Relaxed structures from a DFT study of Ge on Sb's site at the Ga core of the 90° Shockley partial in GaSb (F-43m)

They can include metastable forms and reference structures, such as a clean host or a free molecule. Learned potentials proposed many of the starting structures, and made any amorphous part.

The defect in the dipole's cell (Ga288GeSb287, charge -1), relaxed in r2SCAN:
576
Lattice="21.2393 -21.3152 0.0118 23.7565 21.3152 -0.032 0 0 17.3492" pbc="T T T"
Sb 22.123 -18.208 0.012
Ga 24.6 -17.312 0.01
Sb 24.49 -14.655 0.007
Sb 16.974 -14.633 0.009
Ga 19.485 -13.745 0.012
Ga 26.958 -13.722 0.001
Sb 11.884 -11.084 0.017
Sb 19.443 -11.084 0.008
Sb 26.92 -11.08 -0.001
Ga 21.953 -10.204 0.006
Sb 29.425 -7.566 -0.005
Sb 21.98 -7.545 0.006
Ga 24.487 -6.657 0.002
Ga 31.916 -6.703 0.017
Ga 9.312 -6.604 0.002
Ga 16.968 -6.633 0.003
Sb 31.964 -4.052 0.016
Sb 24.604 -3.995 0.002
Sb 9.263 -3.942 0.005
Ga 4.155 -3.105 0.016
Ga 19.622 -3.114 -0.006
Ga 27.114 -3.098 -0.006
Sb 20 -0.466 -0.001
Ga 1.235 0.448 0.034
Sb 22.848 3.101 -0.003
Sb 38.351 3.067 0.005
Sb 15.514 3.223 -0.001
Ga 17.989 4.049 0
Ga 25.371 4.01 -0.003
Ga 40.848 4.023 -0.01
Sb 33.098 6.611 0.023
Sb 18.063 6.683 0.005
Sb 25.497 6.668 -0.002
Ga 35.629 7.537 -0.007
Ga 20.546 7.562 -0.003
Ga 28.019 7.551 0.002
Sb 13.124 10.179 -0.017
Sb 20.573 10.21 0.002
Sb 28.064 10.214 -0.002
Ga 15.607 11.044 0.025
Ga 23.059 11.108 -0.007
Ga 30.582 11.105 0.011
Sb 23.023 13.764 -0.009
Sb 30.563 13.773 -0.006
Ga 18.053 14.574 -0.014
Ga 25.516 14.657 -0.012
Sb 25.413 17.315 -0.019
Ga 20.403 18.184 -0.016
Sb 3.777 -0.449 0.096
Ga 8.616 0.415 0.066
Ga 33.071 3.917 0.069
Sb 15.582 13.681 0.068
Ga 34.464 -3.26 0.189
Ga 14.948 0.658 0.321
Sb 34.983 -0.681 0.694
Ga 12.656 0.64 1.318
Sb 37.622 -0.654 1.919
Sb 13.223 -3.858 1.969
Sb 11.877 3.136 2.017
Sb 30.626 -11.103 2.144
Ga 13.19 -6.54 2.084
Ga 15.849 -3.066 2.133
Sb 31.1 -0.496 2.122
Ga 26.271 0.46 2.094
Ga 42.514 0.474 2.139
Ga 7.037 4.047 2.116
Ga 14.285 4.136 2.131
Ga 9.419 7.584 2.095
Ga 24.124 18.194 2.147
Sb 18.39 -18.19 2.178
Ga 20.882 -17.292 2.181
Sb 20.754 -14.64 2.176
Sb 28.192 -14.628 2.151
Ga 15.658 -13.784 2.178
Ga 23.248 -13.756 2.173
Sb 15.648 -11.095 2.165
Sb 23.201 -11.101 2.17
Ga 33.125 -10.29 2.159
Ga 18.175 -10.202 2.18
Ga 25.691 -10.205 2.171
Ga 10.627 -10.149 2.19
Sb 33.112 -7.663 2.165
Sb 25.713 -7.552 2.169
Sb 10.643 -7.455 2.171
Sb 18.208 -7.531 2.182
Ga 20.734 -6.657 2.177
Ga 28.207 -6.674 2.162
Sb 5.473 -3.965 2.19
Sb 20.851 -3.994 2.176
Sb 28.299 -4.017 2.163
Ga 38.003 -3.269 2.168
Ga 30.793 -3.155 2.187
Ga 23.379 -3.096 2.165
Ga 7.991 -3.027 2.211
Sb 16.404 -0.443 2.238
Sb 23.721 -0.445 2.151
Ga 18.891 0.438 2.2
Ga 5.094 0.452 2.246
Sb 4.599 3.096 2.167
Sb 19.143 3.096 2.172
Sb 26.631 3.107 2.152
Ga 36.935 3.867 2.167
Ga 21.637 3.997 2.169
Ga 29.202 3.971 2.161
Sb 29.294 6.645 2.162
Sb 36.885 6.576 2.155
Sb 14.349 6.748 2.168
Sb 21.76 6.654 2.167
Ga 31.84 7.512 2.205
Ga 16.843 7.555 2.174
Ga 24.257 7.562 2.167
Sb 16.852 10.189 2.189
Sb 24.303 10.222 2.165
Sb 31.871 10.206 2.177
Ga 19.328 11.085 2.171
Ga 26.809 11.119 2.164
Sb 19.289 13.733 2.17
Sb 26.791 13.781 2.16
Ga 21.763 14.636 2.161
Ga 29.301 14.685 2.164
Sb 21.654 17.289 2.15
Sb 23.776 20.853 2.158
Ga 35.586 -6.816 2.277
Sb 34.287 3.013 2.292
Sb 35.559 -4.184 2.377
Sb 7.685 -0.363 2.407
Ga 33.546 0.448 2.61
Sb 12.67 -0.387 3.862
Ga 12.096 -2.987 4.208
Sb 41.228 -0.463 4.245
Ga 29.867 0.45 4.243
Ga 38.654 0.455 4.202
Ga 10.677 4.096 4.215
Sb 10.656 6.727 4.249
Sb 22.132 -18.204 4.349
Ga 24.609 -17.308 4.349
Sb 24.483 -14.658 4.342
Sb 16.971 -14.647 4.341
Ga 19.484 -13.759 4.343
Ga 26.962 -13.771 4.335
Sb 19.447 -11.099 4.34
Sb 26.907 -11.125 4.335
Ga 29.389 -10.256 4.319
Ga 14.397 -10.152 4.329
Ga 21.955 -10.215 4.339
Sb 21.987 -7.556 4.338
Sb 29.38 -7.623 4.33
Sb 14.411 -7.462 4.3
Ga 31.879 -6.85 4.334
Ga 24.488 -6.658 4.335
Sb 31.878 -4.233 4.331
Sb 24.602 -4.001 4.329
Ga 4.127 -3.119 4.346
Ga 19.614 -3.089 4.349
Ga 27.106 -3.108 4.327
Sb 3.762 -0.459 4.349
Sb 27.379 -0.453 4.303
Ga 1.254 0.458 4.326
Sb 15.434 3.093 4.276
Sb 22.863 3.103 4.334
Sb 38.32 3.099 4.32
Sb 8.208 3.221 4.322
Ga 17.918 3.979 4.334
Ga 25.389 4.007 4.324
Ga 40.844 4.009 4.306
Sb 18.033 6.634 4.341
Sb 25.513 6.671 4.328
Ga 20.52 7.53 4.334
Ga 35.63 7.516 4.335
Ga 13.127 7.594 4.335
Ga 28.036 7.565 4.326
Sb 13.117 10.218 4.34
Sb 20.559 10.183 4.334
Sb 28.089 10.238 4.327
Ga 23.044 11.093 4.334
Ga 30.613 11.149 4.336
Sb 23.012 13.749 4.33
Sb 30.626 13.836 4.327
Ga 18.052 14.596 4.348
Ga 25.503 14.642 4.326
Sb 25.393 17.298 4.317
Ga 20.411 18.201 4.314
Sb 11.883 -11.101 4.353
Ga 16.958 -6.608 4.353
Ga 9.398 -6.498 4.351
Sb 39.217 -4.071 4.362
Sb 17.043 -3.936 4.36
Sb 9.422 -3.788 4.355
Sb 19.983 -0.442 4.421
Ga 15.153 0.419 4.387
Ga 22.531 0.451 4.36
Sb 30.431 3.066 4.358
Sb 33.092 6.598 4.406
Ga 15.618 11.029 4.366
Sb 15.602 13.657 4.407
Ga 34.288 -3.288 4.542
Ga 33.054 3.902 4.467
Ga 8.794 0.652 4.685
Sb 33.8 -0.694 5.066
Ga 11.077 0.638 5.692
Sb 31.148 -0.668 6.263
Sb 37.665 -0.502 6.434
Ga 42.495 0.458 6.419
Sb 11.819 3.132 6.368
Ga 9.431 7.567 6.439
Sb 18.362 -18.202 6.513
Ga 20.862 -17.308 6.516
Sb 20.741 -14.651 6.516
Sb 28.19 -14.618 6.52
Ga 23.238 -13.769 6.514
Ga 15.707 -13.738 6.51
Sb 15.675 -11.069 6.495
Sb 23.19 -11.112 6.512
Sb 30.631 -11.11 6.486
Ga 33.116 -10.255 6.521
Ga 10.627 -10.162 6.523
Ga 18.198 -10.195 6.508
Ga 25.679 -10.221 6.501
Sb 25.695 -7.571 6.506
Sb 33.107 -7.628 6.53
Sb 10.637 -7.468 6.523
Sb 18.23 -7.534 6.504
Ga 20.753 -6.658 6.506
Ga 28.188 -6.711 6.501
Ga 13.175 -6.551 6.493
Sb 28.248 -4.067 6.504
Sb 5.436 -4.003 6.509
Sb 20.876 -4 6.502
Sb 13.216 -3.861 6.483
Ga 30.738 -3.27 6.479
Ga 37.961 -3.168 6.51
Ga 7.935 -3.055 6.506
Ga 23.4 -3.102 6.503
Sb 23.748 -0.453 6.516
Ga 26.254 0.478 6.494
Sb 4.599 3.11 6.509
Sb 19.12 3.087 6.508
Sb 26.613 3.122 6.504
Ga 14.304 3.995 6.462
Ga 21.629 3.985 6.499
Ga 29.164 4.008 6.497
Ga 37.041 3.994 6.527
Ga 7.047 4.061 6.519
Sb 14.328 6.647 6.483
Sb 21.754 6.646 6.502
Sb 29.279 6.672 6.506
Sb 36.951 6.662 6.502
Ga 16.813 7.52 6.51
Ga 24.256 7.546 6.497
Ga 31.817 7.55 6.542
Sb 16.841 10.163 6.533
Sb 24.3 10.207 6.499
Sb 31.861 10.23 6.515
Ga 19.323 11.056 6.503
Ga 26.806 11.098 6.497
Sb 19.298 13.703 6.5
Sb 26.778 13.76 6.492
Ga 21.763 14.643 6.496
Ga 29.286 14.653 6.491
Sb 21.659 17.302 6.488
Ga 24.133 18.206 6.486
Sb 23.803 20.869 6.462
Ga 35.594 -6.804 6.58
Sb 35.566 -4.172 6.649
Ga 15.81 -3.012 6.556
Sb 7.34 -0.439 6.611
Ga 4.862 0.447 6.556
Ga 18.668 0.445 6.583
Sb 34.52 3.065 6.636
Sb 16.066 -0.351 6.739
Ga 35.237 0.493 6.945
Sb 11.077 -0.418 8.205
Ga 30.131 0.452 8.545
Sb 14.444 -7.511 8.643
Ga 11.723 -3.01 8.572
Sb 27.546 -0.456 8.597
Sb 41.386 -0.465 8.626
Ga 38.903 0.439 8.554
Sb 30.469 3.094 8.637
Ga 10.691 4.075 8.56
Sb 10.648 6.705 8.608
Ga 13.131 7.55 8.648
Sb 22.122 -18.208 8.687
Ga 24.6 -17.312 8.686
Sb 24.49 -14.655 8.682
Sb 16.974 -14.633 8.687
Ga 19.486 -13.747 8.688
Ga 26.957 -13.722 8.676
Sb 11.882 -11.09 8.698
Sb 19.444 -11.086 8.686
Sb 26.92 -11.08 8.673
Ga 14.408 -10.186 8.669
Ga 21.954 -10.205 8.681
Ga 29.412 -10.212 8.653
Sb 29.425 -7.566 8.67
Sb 21.983 -7.545 8.684
Ga 24.489 -6.656 8.678
Ga 31.916 -6.703 8.691
Ga 9.312 -6.619 8.698
Ga 16.984 -6.645 8.676
Sb 31.963 -4.051 8.69
Sb 39.208 -4.101 8.654
Sb 9.218 -3.955 8.698
Sb 17.101 -3.984 8.674
Sb 24.604 -3.995 8.68
Ga 4.157 -3.104 8.694
Ga 19.649 -3.111 8.677
Ga 27.114 -3.098 8.67
Sb 20.005 -0.463 8.678
Ga 1.234 0.448 8.709
Ga 22.516 0.454 8.66
Sb 8.271 3.1 8.658
Sb 22.85 3.102 8.673
Sb 38.351 3.066 8.68
Sb 15.512 3.225 8.676
Ga 33.071 3.915 8.745
Ga 17.989 4.049 8.677
Ga 25.373 4.011 8.672
Ga 40.848 4.023 8.665
Sb 33.097 6.609 8.699
Sb 18.063 6.683 8.68
Sb 25.497 6.668 8.673
Ga 35.629 7.531 8.67
Ga 20.546 7.562 8.673
Ga 28.019 7.551 8.677
Sb 13.124 10.178 8.657
Sb 20.573 10.21 8.677
Sb 28.063 10.214 8.674
Ga 15.607 11.043 8.7
Ga 23.059 11.109 8.668
Ga 30.582 11.102 8.688
Sb 15.582 13.681 8.742
Sb 23.024 13.765 8.665
Sb 30.56 13.771 8.672
Ga 18.053 14.574 8.66
Ga 25.517 14.657 8.663
Sb 25.414 17.315 8.656
Ga 20.404 18.184 8.658
Sb 3.776 -0.449 8.773
Ga 8.605 0.419 8.753
Ga 34.463 -3.26 8.863
Ga 14.944 0.664 9.023
Sb 34.983 -0.681 9.369
Ga 12.659 0.639 10.036
Sb 37.622 -0.654 10.594
Sb 13.221 -3.851 10.714
Sb 11.878 3.139 10.701
Sb 28.191 -14.626 10.826
Ga 23.248 -13.756 10.848
Sb 23.201 -11.101 10.846
Sb 30.626 -11.102 10.818
Ga 33.125 -10.29 10.834
Ga 25.691 -10.205 10.846
Sb 33.112 -7.663 10.84
Sb 25.713 -7.552 10.845
Ga 28.207 -6.674 10.836
Ga 13.187 -6.538 10.78
Sb 28.299 -4.017 10.838
Ga 38.003 -3.269 10.842
Ga 15.853 -3.061 10.83
Ga 23.379 -3.096 10.846
Sb 31.1 -0.496 10.797
Sb 23.721 -0.445 10.828
Ga 26.271 0.46 10.769
Ga 42.514 0.474 10.814
Sb 4.599 3.096 10.843
Sb 19.144 3.097 10.848
Sb 26.631 3.107 10.828
Ga 36.935 3.867 10.842
Ga 7.036 4.049 10.796
Ga 21.638 3.998 10.845
Ga 29.202 3.97 10.836
Ga 14.286 4.138 10.812
Sb 29.294 6.645 10.838
Sb 36.885 6.576 10.832
Sb 14.35 6.75 10.843
Sb 21.76 6.654 10.842
Ga 9.418 7.585 10.77
Ga 16.843 7.556 10.85
Ga 24.257 7.562 10.842
Sb 24.303 10.222 10.84
Ga 19.328 11.086 10.846
Ga 26.809 11.118 10.84
Sb 19.29 13.733 10.844
Sb 26.79 13.781 10.836
Ga 21.763 14.636 10.835
Ga 29.3 14.684 10.845
Sb 21.654 17.289 10.824
Ga 24.124 18.194 10.822
Sb 23.775 20.853 10.833
Sb 18.39 -18.19 10.853
Ga 20.881 -17.292 10.857
Sb 20.754 -14.64 10.852
Ga 15.658 -13.783 10.856
Sb 15.648 -11.095 10.853
Ga 18.174 -10.201 10.856
Ga 10.626 -10.149 10.871
Sb 10.641 -7.455 10.864
Sb 18.207 -7.53 10.866
Ga 20.734 -6.657 10.853
Sb 5.467 -3.966 10.872
Sb 20.85 -3.993 10.867
Ga 30.794 -3.155 10.862
Ga 7.984 -3.03 10.926
Sb 16.407 -0.439 10.926
Ga 18.894 0.44 10.88
Ga 5.092 0.452 10.925
Ga 31.84 7.512 10.881
Sb 16.853 10.189 10.863
Sb 31.871 10.206 10.855
Ga 35.586 -6.816 10.951
Sb 34.287 3.013 10.967
Sb 35.559 -4.184 11.051
Sb 7.682 -0.364 11.092
Ga 33.546 0.448 11.285
Sb 12.68 -0.422 12.558
Sb 41.228 -0.463 12.919
Ga 29.868 0.45 12.918
Ga 38.654 0.455 12.877
Ga 10.675 4.101 12.895
Sb 10.656 6.731 12.924
Sb 22.131 -18.204 13.024
Ga 24.609 -17.307 13.025
Sb 24.483 -14.658 13.017
Sb 16.971 -14.647 13.018
Ga 19.484 -13.757 13.018
Ga 26.962 -13.77 13.01
Sb 11.885 -11.095 13.033
Sb 19.446 -11.097 13.017
Sb 26.907 -11.124 13.01
Ga 29.388 -10.255 12.994
Ga 21.955 -10.214 13.014
Ga 14.392 -10.127 13.01
Sb 21.985 -7.556 13.015
Sb 29.38 -7.622 13.004
Sb 14.394 -7.436 13.008
Ga 31.879 -6.85 13.008
Ga 24.487 -6.658 13.011
Ga 16.942 -6.594 13.025
Ga 9.396 -6.486 13.048
Sb 31.879 -4.233 13.006
Sb 39.217 -4.071 13.037
Sb 24.603 -4.001 13.007
Sb 9.453 -3.782 13.044
Ga 4.122 -3.12 13.027
Ga 19.586 -3.091 13.031
Ga 27.107 -3.108 13.003
Ga 12.191 -3.04 13.047
Sb 3.76 -0.46 13.026
Sb 27.379 -0.453 12.979
Ga 22.526 0.45 13.036
Ga 1.253 0.458 13.002
Sb 15.437 3.093 12.953
Sb 22.862 3.101 13.009
Sb 30.432 3.066 13.033
Sb 38.32 3.099 12.995
Sb 8.209 3.221 12.998
Ga 17.919 3.979 13.012
Ga 25.387 4.006 13
Ga 40.844 4.009 12.982
Sb 18.034 6.634 13.016
Sb 25.512 6.67 13.003
Ga 20.52 7.53 13.009
Ga 35.63 7.521 13.011
Ga 13.127 7.595 13.01
Ga 28.035 7.565 13.002
Sb 13.118 10.219 13.015
Sb 20.559 10.183 13.008
Sb 28.089 10.237 13.003
Ga 15.618 11.03 13.041
Ga 23.044 11.093 13.009
Ga 30.612 11.151 13.014
Sb 23.011 13.749 13.005
Sb 30.627 13.837 13.004
Ga 18.053 14.596 13.022
Ga 25.502 14.642 13.001
Sb 25.39 17.298 12.993
Ga 20.411 18.201 12.989
Sb 17.008 -3.926 13.074
Sb 19.979 -0.445 13.102
Ga 15.146 0.422 13.078
Ga 33.054 3.904 13.142
Sb 33.092 6.6 13.082
Sb 15.602 13.658 13.082
Ga 34.289 -3.288 13.217
Ga 8.808 0.654 13.365
Sb 33.8 -0.693 13.741
Ga 11.092 0.631 14.375
Sb 31.149 -0.668 14.937
Sb 11.822 3.132 15.04
Sb 37.665 -0.502 15.109
Ga 42.495 0.458 15.094
Ga 14.304 3.999 15.137
Ga 9.43 7.57 15.114
Sb 23.803 20.869 15.137
Sb 18.362 -18.203 15.187
Ga 20.861 -17.307 15.191
Sb 20.741 -14.651 15.191
Sb 28.19 -14.617 15.194
Ga 23.238 -13.768 15.189
Ga 15.705 -13.731 15.184
Sb 15.672 -11.062 15.168
Sb 23.189 -11.112 15.186
Sb 30.631 -11.107 15.16
Ga 33.117 -10.254 15.196
Ga 18.194 -10.186 15.182
Ga 25.679 -10.221 15.176
Ga 10.631 -10.135 15.198
Sb 25.695 -7.571 15.181
Sb 33.108 -7.627 15.205
Sb 18.219 -7.526 15.178
Sb 10.671 -7.442 15.199
Ga 20.743 -6.657 15.18
Ga 28.188 -6.711 15.175
Ga 13.175 -6.361 15.169
Sb 28.25 -4.067 15.178
Sb 5.438 -4.003 15.185
Sb 20.867 -3.999 15.176
Ge 13.211 -3.864 15.154
Ga 30.739 -3.27 15.154
Ga 37.962 -3.167 15.185
Ga 7.943 -3.067 15.176
Ga 15.61 -3.066 15.234
Ga 23.393 -3.102 15.177
Sb 23.746 -0.454 15.191
Ga 4.868 0.447 15.229
Ga 26.253 0.478 15.169
Sb 4.6 3.11 15.183
Sb 19.115 3.076 15.183
Sb 26.613 3.122 15.179
Ga 21.623 3.98 15.174
Ga 29.164 4.01 15.172
Ga 37.041 3.996 15.202
Ga 7.047 4.062 15.193
Sb 14.329 6.649 15.158
Sb 21.752 6.643 15.177
Sb 29.281 6.674 15.18
Sb 36.952 6.664 15.177
Ga 16.814 7.522 15.185
Ga 24.254 7.545 15.172
Ga 31.819 7.557 15.216
Sb 16.841 10.164 15.207
Sb 24.299 10.205 15.174
Sb 31.868 10.238 15.19
Ga 19.323 11.057 15.178
Ga 26.804 11.097 15.172
Sb 19.298 13.704 15.175
Sb 26.777 13.759 15.167
Ga 21.762 14.643 15.171
Ga 29.283 14.654 15.166
Sb 21.658 17.302 15.163
Ga 24.131 18.206 15.162
Ga 35.595 -6.803 15.255
Sb 35.566 -4.172 15.324
Sb 7.343 -0.447 15.28
Ga 18.645 0.431 15.259
Sb 34.52 3.066 15.311
Sb 16.054 -0.399 15.411
Ga 35.237 0.494 15.619
Sb 11.075 -0.456 16.863
Ga 11.808 -3.071 17.06
Ga 38.903 0.439 17.229
Ga 30.131 0.453 17.22
Ga 10.691 4.078 17.228
Ga 14.405 -10.163 17.337
Ga 29.412 -10.212 17.329
Sb 14.429 -7.489 17.281
Sb 39.207 -4.1 17.329
Sb 17.069 -3.974 17.309
Sb 27.546 -0.456 17.271
Sb 41.386 -0.465 17.301
Ga 22.511 0.453 17.333
Sb 8.273 3.097 17.329
Sb 30.47 3.095 17.311
Sb 10.648 6.707 17.281
Ga 13.131 7.551 17.322
